First-principles data

| formula | case | theory | remark | result |
|---|---|---|---|---|
| Si(100)-(2×1) passivated with one H per dimer atom (two per dimer) | etch step (*Si)SiF3 + F(g) → *Si• + SiF4(g) (F• breaking the last Si-Si back bond; once the site has reacted with 2 HF), surface area of 1.18 nm² per cell | r2SCAN+rVV10 | this method missed its lab check on barriers; its electronic state is in doubt; no saddle was found; semilocal DFT tends to lower or remove radicals' barriers | overall barrier including desorption (largest rise from any state to a later one) 0.30 eV |
| H in-diffusion at Mo(321) (stepped surface) | 1.8 H/nm², most stable site at depth ≤ 2.15 Å → most stable site at 2.15–4.3 Å depth | RPBE on rescaled rev-vdW-DF2 geometries | - | overall energy barrier without zero-point correction 0.21 eV |
| penetration of atomic oxygen into the aluminum-terminated (110) surface of Al3Ta | starting at the energetically preferred surface site and ending at the preferred site in the first 2.15 Å below the surface, 1.4 O atoms/nm² | RPBE on rescaled rev-vdW-DF2 geometries | not checked against measurements | overall energy barrier without zero-point correction 2.75 eV |
| outward diffusion of N at the stepped Ir(211) surface | 1.4 N atoms/nm², from its most stable site up to 2.15 Å deep to that on the surface | BEEF-vdW on rescaled rev-vdW-DF2 geometries | - | overall energy barrier without zero-point correction 0.13 eV |
| (0001) surface of β-Si3N4 covered by 6.0 NH2 and 6.0 NH per nm² | reaction N-H* + MoCl5 → N-MoCl4* + HCl (first ligand exchange), A = 1.50 nm² per surface cell | r2SCAN+rVV10 | this method missed its lab check on barriers; a lower path may exist; includes a rearrangement after desorption | overall energy barrier including desorption (largest rise from any state to a later one) 0.42 eV |
| Cl-covered Si(001)-2×1 | reaction PH3(g) + Cl* → PH2* + HCl(g) (exchange with a surface group; the two bonds swap partners) at a surface Ge atom next to Ge, 2.36 nm² cell | HSE06-D3(BJ)//r2SCAN+rVV10 | not checked against measurements; includes a rearrangement after desorption | overall energy barrier including desorption (largest rise from any state to a later one) 0.61 eV |
| chlorinated monoclinic HfO2(-111), with 2.3 terminal Cl and 6.9 bridging Cl per nm² | etch step *HfCl2 + *O + HF(g) + H2O(g) → *HfCl2-F + *O-H + H2O(g) (HF splitting its H-F bond over HfCl2 and O, with H2O as the proton's relay), at a site where one Hf atom starts bonded to O at 1.98, O at 2.03, O at 2.06, O at 2.17, O at 2.31, Cl at 2.42, Cl at 2.73 Å, 1.31 nm² cell | RPBE//r2SCAN+rVV10 | not checked against measurements; a barrierless path may exist; a better way to the gas may need less; a higher saddle may lie on the way; includes the strain of a crowded layer | overall barrier including desorption (largest rise from any state to a later one) 2.11 eV |
| hydroxylated α-quartz SiO2(0001) (9.7 geminal silanols/nm²) | etch step (*O)SiF3 + NH3(g) → *OH + SiF3(NH2)(g) (NH3 breaking the last Si-O back bond; once the site has reacted with 1 HF), simulation cell of 1.44 nm² | rev-vdW-DF2//r2SCAN+rVV10 | r2SCAN+rVV10 missed its lab check on barriers; a better way to the gas may need less; a higher saddle may lie on the way | overall energy barrier (largest increase from any state to a subsequent one, including desorption) 1.49 eV |
| inward diffusion of C at the W(110) surface | 1.8 C atoms/nm², from its most stable site up to 2.15 Å deep to that 2.15 to 4.3 Å deep | RPBE on rescaled rev-vdW-DF2 geometries | - | overall energy barrier without zero-point correction 2.46 eV |
| inward migration of atomic hydrogen at the (100) surface of rhodium | starting at the energetically preferred surface site and ending at the preferred site in the first 2.15 Å below the surface, 1.7 H atoms/nm² | BEEF-vdW on rescaled rev-vdW-DF2 geometries | - | overall energy barrier without zero-point correction 1.06 eV |
| fluorine-terminated m-ZrO2(-111) with a F surface density of 18.0 nm⁻² | ligand transfer F* + SiHCl(CH3)2 → Cl* + SiHF(CH3)2, which hands Cl to a top Zr atom (originally bonded to 5 F and 3 O), surface area of 1.33 nm² per cell | ωB97M-V//r2SCAN+rVV10 | r2SCAN+rVV10 missed its lab check on barriers; a lower path may exist; includes a rearrangement after desorption; the starting site has a lower form; the surface is metastable, as it has a lower form | overall barrier including desorption (largest rise from any state to a later one) 1.58 eV |
| subsurface F migration toward the Si-terminated (112) surface of tetragonal-phase MoSi2 | F coverage 1.2 nm⁻², lowest-energy subsurface site (depth ≤ 2.15 Å) → lowest-energy adsorption site | BEEF-vdW on rescaled rev-vdW-DF2 geometries | not checked against measurements; a host atom moved far off its site; the saddle leads to a state with a displaced host atom | overall energy barrier without zero-point correction 0.94 eV |
| outward migration of hydrogen at Ru(0001) | H coverage 1.7 nm⁻², lowest-energy subsurface site (depth ≤ 2.15 Å) → lowest-energy adsorption site | BEEF-vdW on rescaled rev-vdW-DF2 geometries | - | overall energy barrier without zero-point correction 0.02 eV |
| outward migration of carbon at Ta(110) | C areal density 1.6 nm⁻², from the energetically preferred site 2.15–4.3 Å below the surface to that in the top 2.15 Å | r2SCAN+rVV10 on rescaled rev-vdW-DF2 geometries | - | overall energy barrier without zero-point correction 2.01 eV |
| inward hopping of F at the Si termination of C54-TiSi2(111) | axes a < b < c, the most weakly bound atom of an adsorbed layer of 4.4 F atoms/nm² (3 per cell), with the others left on the surface, from its most stable site up to 2.15 Å deep to that 2.15 to 4.3 Å deep | rev-vdW-DF2 | not checked against measurements; the clean surface is partly reconstructed; a lower route may have been missed | overall energy barrier without zero-point correction 0.38 eV; zero-point energy correction to the barrier -0.02 eV; pre-exponential factor at 300 °C 6.5e+12 s⁻¹ |
| Ge(100)-(2×1):OH,H with one OH and one H per dimer and the OH groups aligned along one side of the row | reaction O-H* + SiH3(NiPr2) → O-SiH3* + HNiPr2 (first ligand exchange), A = 1.28 nm² per surface cell | ωB97M-V//r2SCAN+rVV10 with a CCSD(T) cluster correction | r2SCAN+rVV10 missed its lab check on barriers; a higher saddle may lie on the way; includes a rearrangement after desorption | overall energy barrier including desorption (largest rise from any state to a later one) 0.59 eV |